Compound & Case & Functional & Remark & Result \\
\hline
bismuth at the coincidence-lattice interface between the (110) face of Mo and the (0001) face of Ru & one solute atom per 1.05 nm², matched at 15:16 surface cells, rotated by 24.7°, Ru strained by 3% and 0.9% & RPBE & the same calculation in r2SCAN missed its lab check; an idealized interface, with no sites tried inside the Ru & ΔW_sep per solute atom (Rice-Wang), solute on the Ru fracture surface, negative for embrittlement -3.19 eV \\
Sn at the Ru(0001)/Si-terminated 3C-SiC(111) coincidence interface & one solute atom per 0.76 nm², matched at 4:3 surface cells, rotated by 30°, SiC strained by 1.4% and 1.4% & DFT (PBEsol) & the same calculation in r2SCAN missed its lab check; an idealized interface, with no sites tried inside the SiC; includes a transfer of charge that parted faces wouldn't have & ΔW_sep per solute atom (Rice-Wang), solute on the SiC fracture surface, negative for embrittlement -1.68 eV \\
Mn-doped Ru(0001)/bilayer graphene coincidence interface & one solute atom per 0.82 nm², matched at 13:16 surface cells, rotated by 13.9°, graphene strained by -1% and -1% & r2SCAN+rVV10 & the same calculation in r2SCAN missed its lab check; an idealized interface, with no sites tried inside the graphene & Rice-Wang strengthening potency per solute atom for solute remaining on graphene after fracture (negative for an embrittler) 3.76 eV; change in the ideal work of adhesion per unit area, solute on the graphene fracture surface 0.74 J/m² \\
P-for-Si substitutional defect at the coincidence heterointerface between C54 TiSi₂(001) and Ti-terminated TiN(111) & one solute atom per 1.38 nm², matched at 7:19 surface cells, rotated by 4.2°, TiN strained by -3.1% and -3.6%, with a the shortest axis and c the longest & DFT (PBEsol) & the same calculation in r2SCAN missed its lab check; an idealized interface, with no sites tried inside the TiN; the host has moments that may be an artifact; the interface was relaxed in a higher electronic state; the conductor would break within itself first & ΔW_sep per solute atom (Rice-Wang), solute on the TiN fracture surface, negative for embrittlement -0.13 eV \\
nitrogen solute at the Σ7 CSL symmetric tilt boundary (321)[-111] in fcc copper & one solute atom per 0.96 nm² & DFT (r2SCAN) & only its sign was checked against measurements & Δ(2γ_int) per solute atom in the Rice-Wang model, solute in the as-cleaved position (negative = embrittling) -0.37 eV; ΔW_sep (solute at its as-cleaved surface site) -0.06 J/m² \\
Ni segregant at the N-terminated Rh(111)/TiN(111) coincidence interface & one solute atom per 1.00 nm², matched at 16:13 surface cells, rotated by 13.9°, TiN strained by -0.4% and -0.4% & DFT (PBEsol) & the same calculation in r2SCAN missed its lab check; an idealized interface, with no sites tried inside the TiN & ΔW_sep per solute atom (Rice-Wang), solute on the TiN fracture surface, negative for embrittlement 0.01 eV \\
In substituting for Al at the (211) twin boundary in θ-CuAl2 & one solute atom per 0.74 nm² & RPBE & not checked against measurements & Δ(2γ_int) per solute atom in the Rice-Wang model, solute in the as-cleaved position (negative = embrittling) -0.35 eV \\
RhAl (CsCl prototype), Σ3 (111)[1-10] symmetric tilt grain boundary, Zn on Al site & one solute atom per 0.61 nm² & RPBE & not checked against measurements; the fracture surfaces are metastable & change in Griffith work of interfacial separation per solute atom (Rice-Wang, negative if embrittling), solute at the energetically preferred site on either fracture surface -0.12 eV \\